Simulation summary

cubic MgO in Fm-3m, complex of nitrogen at the oxygen position and a missing magnesium atom, charge +1, spin 1, about Cs symmetry, nucleus: O with 5 Mg at 1.98 to 2.07 Å, 2.54 Å from the atom with the most spin, mean of 2 alike
functional: r2SCAN on HSE06 geometries
remark: in a test radical the isotropic part was over 25% off the all-electron value
isotropic hyperfine parameter a for ¹⁷O: -10.8 MHz
anisotropic part b of the ¹⁷O hyperfine interaction (A∥ = a_iso + 2b): -5.65 MHz

hafnon (HfSiO4), complex of aluminum at the silicon position and the hydrogen interstitial, charge -1, spin 1/2, about C1 symmetry, nucleus: O with 1 Al at 1.74 Å and 2 Hf at 2.04 to 2.15 Å, 2.13 Å from the atom with the most spin
functional: DFT-HSE06
remark: this charge is never the stable one
isotropic hyperfine parameter a for ¹⁷O: -39.1 MHz
anisotropic part b of the ¹⁷O hyperfine interaction (A∥ = a_iso + 2b): -9.53 MHz
eQV_zz/h at the ¹⁷O nucleus: 1.44 MHz
η_Q: 0.64
Voronoi spin population of the atom: 0.054 electrons
local s-channel spin population (PAW-sphere projection): 0.005 electrons

m-HfO2, complex of carbon at the oxygen position and tin at the hafnium position, charge +1, spin 1/2, on the O site with 3 Hf at a mean 2.08 Å, about C1 symmetry, nucleus: O with 2 Hf at 1.99 to 2.10 Å and 1 Sn at 2.06 Å, 2.8 Å from the atom with the most spin
functional: DFT-HSE06
remark: this charge is never the stable one
isotropic hyperfine parameter a for ¹⁷O: -7.24 MHz
anisotropic part b of the ¹⁷O hyperfine interaction (A∥ = a_iso + 2b): -3.36 MHz
eQV_zz/h at the ¹⁷O nucleus: -1.72 MHz
η_Q: 0.60
Voronoi spin population of the atom: 0.019 electrons
local s-channel spin population (PAW-sphere projection): 0.001 electrons

beta-Ga2O3 in C2/m, complex of fluorine at the oxygen position and iron at the gallium position, charge +1, spin 5/2, on the O site with 3 Ga at a mean 1.91 Å and the Ga site with 6 O at a mean 2.00 Å, about C1 symmetry, nucleus: O with 3 Ga at 1.87 to 2.14 Å and 1 Fe at 2.02 Å, 2.02 Å from the atom with the most spin
functional: DFT-HSE06
isotropic hyperfine parameter a for ¹⁷O: -10.2 MHz
anisotropic part b of the ¹⁷O hyperfine interaction (A∥ = a_iso + 2b): -2.84 MHz
eQV_zz/h at the ¹⁷O nucleus: -2.55 MHz
η_Q: 0.19
Voronoi spin population of the atom: 0.096 electrons
local s-channel spin population (PAW-sphere projection): 0.006 electrons